Computed values

formula, space group, theory, calculated bandgap energy [eV]
ordered FeSe₀.₂₅Te₀.₇₅, P-6m2, PBEsol, 0.00